DFT results

Crystal & Space group & Case & Method & Remark & Result \\
\hline
Cr4AgZnS8 & I-4m2 & neutral Cr-on-S antisite (next to 3 Cr and 1 Zn), 28-atom cell & DFT (r2SCAN) & - & D(E) averaged from about 0.4 eV below to about 0.4 eV above EF 0.112 states/eV per atom; spin polarization P close to the Fermi level 75.58 %; M_tot per cell 29.98 Bohr magnetons; maximum local spin moment 3.903 Bohr magnetons \\
indium(III) antimonide-IV & Cmcm, #63 & Se incorporated on the Sb sublattice (6-fold site), 1 in 12 & DFT (LDA) & doubtful & D(E) averaged from about 0.4 eV below to about 0.4 eV above EF 0.368 states/eV per atom \\
MnAl6 & Cmcm, #63 & Li incorporated on the Mn sublattice, 1 in 4 & optB88-vdW & - & D(E) averaged from about 0.4 eV below to about 0.4 eV above EF 0.374 states/eV per atom \\
TaNb2Mo3 & Cmmm, #65 & (0 1 0) surface, 9.2 Å film & HISS+SOC & doubtful: it includes the strain energy of another functional's geometry & surface energy 2.83 J m-2 \\
Ca3Y3AsP2S3 & Cm, #8 & - & hybrid DFT (HSE06) & - & shear sound speed (polycrystalline) 3.634 km/s; ΘD (elastic) 417.2 K \\
BaMgAuSiGe & C2221, #20 & - & DFT (r2SCAN) & - & V/N 22.6 Å³ per atom \\
BaAgGa3 & I4mm & - & BEEF-vdW & - & D(E) averaged from about 0.2 eV below to about 0.2 eV above EF 0.429 states/eV per atom \\
Pb2ZrTiO6 & R3m & Sb substituting for Pb (site 2 of 2), 1 in 8 & DFT (r2SCAN) & - & a-axis length 5.739 Å; c lattice constant 14.32 Å; doped-site bond distance d_avg, averaged over the 3 nearest neighbours 2.046 Å; per-atom volume change ΔV/V0 0.713 % \\
MgCd2S2Se & Imm2, #44 & (1 0 0) surface, 8.3 Å film & PBEsol+D3 & - & computed minimum direct band gap 1.945 eV \\
Cd3HgZn4Te8 & R3m, #160 & Ga incorporated on the Zn sublattice (site 2 of 4), 1 in 12 & SevenNet-0+D3(BJ) (machine-learned potential) & - & substitution energy E_sub 0.21 eV \\
Y2PTe & R-3m, #166 & - & DFT (r2SCAN) & - & V/N 26.0 Å³ per atom \\
tungsten dinitride & P6422, #181 & - & hybrid DFT (HSE06) & - & computed minimum direct band gap 1.773 eV \\
PbSnS2 & Pmmn, #59 & (0 1 0) surface, 11.7 Å film & hybrid DFT (HSE06) & - & computed minimum direct band gap 1.508 eV \\
ordered Zr0.5Ti0.5Au3 & C2/m, #12 & Nb incorporated on the Zr sublattice, 1 in 4 & PET-OMAD-S (machine-learned potential) & - & substitution energy E_sub 1.62 eV \\
LaYRu4 & F-43m & neutral Ru vacancy, 24-atom cell & DFT (r2SCAN) & - & D(E) averaged from about 0.4 eV below to about 0.4 eV above EF 1.158 states/eV per atom \\
Pt2In3 & P-3m1, #164 & Au incorporated on the In sublattice (11-fold site), 1 in 18 & PET-OMat-S (machine-learned potential) & - & substitution energy E_sub 0.36 eV \\